DFT results

According to HSEsol, cadmium thiogallate (CdGa2S4) has a calculated lowest direct bandgap of 3.30 eV, a ρ of 4.07 g/cc and a signed distance to the hull of all other phases (positive above) of -30 meV atom⁻¹. Experiment gives CdGa2S4 (I-4) a smallest direct gap of 3.25 eV (thiogallate, 300 K, forbidden transition, optical) and a density of 4.03 g/cm³ (defect chalcopyrite).
According to hybrid DFT (HSE06), I2S2Sr3 [R-3m] has a calculated lowest direct bandgap of 4.00 eV.
At the DFT (PBE) level, Ag2FeS4Sn [I-42m] shows a calculated lowest direct bandgap of 0.17 eV.
According to DFT (r2SCAN), O2ScTl [Pmmn] has a calculated lowest direct bandgap of 0.82 eV.
At the hybrid DFT (HSE06) level, BeF3K [P212121] shows a calculated lowest direct bandgap of 9.42 eV.
According to r²SCAN+U, MnMo2O4 [I41/amd] has a calculated lowest direct bandgap of 2.74 eV.
At the hybrid DFT (HSE06) level, Br2Cl3Cs3Cu2 [R32] shows a calculated lowest direct bandgap of 3.88 eV.
According to hybrid DFT (HSE06), Ce3O8Th [Cmmm] has a calculated lowest direct bandgap of 3.43 eV.
According to r²SCAN+D4, ClNO3 [P21/m] has a calculated lowest direct bandgap of 3.67 eV.
At the hybrid DFT (HSE06) level, Rb2Zn(CO3)2 [R-3m] shows a calculated lowest direct bandgap of 5.12 eV.
According to hybrid DFT (HSE06), RbFeBr3 [I4/mcm] has a calculated lowest direct bandgap of 3.41 eV.
According to HSEsol, Cs2CuSb [Cmme] has a calculated lowest direct bandgap of 1.87 eV, a calculated electronic band gap Eg with SOC included of 1.78 eV, a ρ of 4.71 g/cc and a signed distance to the hull of all other phases (positive above) of 41 meV atom⁻¹.